Simulation summary

Within PBEsol ΔSCF on r²SCAN+rVV10 geometries, a surface Ni atom (bonded to 5 Si, and to Cl of the adsorbate; level with the adsorbate-free surface's top heavy atom) beside reacted SnCl4 (split into Cl2Sn (on Ni and Si) and 2 × Cl (on Si)) on bare (010) surface of NiSi (space group Pnma, b < a and b < c) (adsorption density 0.89 nm⁻²) (remark: its lab check passed, but had no case like this; the thin slab distorts; the surface is metastable, as it has a lower form; other products may be lower) is found to have a core-level Ni 2p3/2 binding-energy shift (relative to the substrate's own line) of -1.14 eV.

Within r²SCAN ΔSCF on r²SCAN+rVV10 geometries, a surface Ni atom (bonded to 12 Ni; 1.7 Å below the surface's top heavy atom; one of 16 alike) of bare Ni(100) (remark: about the mean of a spin-split line) is found to have a core-level Ni 2p3/2 binding-energy shift (relative to the substrate's own line) of -0.02 eV, an initial-state part of the Ni 2p3/2 shift (relative to the substrate's own line) of 0.00 eV and a final-state (screening) part of the Ni 2p3/2 shift (relative to the substrate's own line) of -0.02 eV.

A Ni atom (bonded to 4 O) of gaseous bis(acetylacetonato)nickel (Ni(acac)2) (in the isolated-molecule limit) was studied in r²SCAN ΔSCF on r²SCAN+rVV10 geometries (remark: its lab check passed, but lacked some of these elements; functionals disagree widely; less sure for a transition metal in a compound), where its core-level Ni 2p3/2 binding-energy shift (relative to Ni bonded to 4 C in gaseous Ni(CO)4) equals -2.03 eV, its initial-state part of the Ni 2p3/2 shift (relative to Ni bonded to 4 C in gaseous Ni(CO)4) equals -2.47 eV and its final-state (screening) part of the Ni 2p3/2 shift (relative to Ni bonded to 4 C in gaseous Ni(CO)4) equals 0.44 eV.